Au (Fm-3m), Rh substituting for Au, 1 in 27 by DFT (r2SCAN) (remark: doubtful) -> ΔE_sub 0.28 eV
lonsdaleite Ge, point defect Br_Ge, 1 out of 48 by PET-MAD-S 1.6 (machine-learned potential) -> ΔE_sub 2.46 eV
B20 NiSi (No. 198), point defect Nb_Si, 1 out of 16 by DFT (PBEsol) -> ΔE_sub 0.27 eV
In₃B₃P₅As (No. 156), point defect Al_In (site 2 of 3), 1 out of 9 by DFT (PBEsol) -> ΔE_sub -1.36 eV
Ba₂InGaO₅ (No. 46), point defect Cd_Ga, 1 out of 4 by hybrid DFT (HSE06) (remark: doubtful: it includes the strain energy of another functional's geometry) -> ΔE_sub 4.98 eV
MgZn₃STe₃ (No. 38), point defect Br_S, 1 out of 4 by r²SCAN+D3(BJ) -> ΔE_sub 0.97 eV
BaIrGe3 (I4mm), As substituting for Ge (4-fold site), 1 in 15 by DFT (PBEsol) -> ΔE_sub -0.24 eV
Y₂IrSi₂ (No. 12), point defect Ni_Si (next to 1 Ir, 1 Si and 7 Y), 1 out of 12 by DFT (r2SCAN) -> ΔE_sub 1.27 eV
InAl₇As₇Sb (No. 8), point defect Sn_As (site 1 of 7), 1 out of 21 by PET-OMAD-S (machine-learned potential) -> ΔE_sub 1.96 eV
TaMo₇N₈ (No. 8), point defect P_N (site 5 of 6), 1 out of 16 by DFT (PBEsol) -> ΔE_sub 2.27 eV
Ba₃Mg₂Al₇ (No. 166), point defect Si_Al (6-fold site), 1 out of 28 by TM (remark: doubtful) -> ΔE_sub -0.20 eV
B2 AlPd, Bi atom occupying an Al lattice site, 1 in 16 by rev-vdW-DF2 (remark: doubtful: it includes the strain energy of another functional's geometry) -> ΔE_sub 2.88 eV
Ge₄SSe₃ (No. 6), point defect Cl_S (site 1 of 2), 1 out of 4 by DFT (r2SCAN) (remark: doubtful: it includes the strain energy of another functional's geometry) -> ΔE_sub 0.60 eV
AgGa₃As₂Se₂ (No. 115), point defect Hg_Ag, 1 out of 4 by BEEF-vdW -> ΔE_sub 0.78 eV
YRh₂PtB (No. 10), point defect Hf_Y, 1 out of 6 by hybrid DFT (HSE06) -> ΔE_sub 0.87 eV
A15 Nb₃Rh, point defect Pd_Nb, 1 out of 24 by r²SCAN+rVV10 -> ΔE_sub 0.22 eV